Computed values

| Formula | System | Method | Remark | Initial-state chemical shift of the O 1s binding energy from its mean in the defect-free film [eV] | Initial-state chemical shift of the O 1s XPS binding energy from the same atom's defect-free value [eV] |
|---|---|---|---|---|---|
| amorphous InGaZnO4 (a-InGaZnO4) | O atom (bonded to 2 In and 1 Zn; 3.53 Å from the defect) at an O vacancy (charge +2; the missing O was bonded to 2 In, 1 Ga and 1 Zn; nearest metals Ga at 2.1 Å, In at 2.4 Å, Zn at 2.6 Å, In at 2.8 Å and Zn at 3.2 Å) | r²SCAN | not checked against measurements; a learned potential made the glass; includes a lasting rearrangement of the glass; without the cell's charged background, about 0.2 eV higher per unit of positive charge; with the core hole its sign may differ | -0.46 | -0.18 |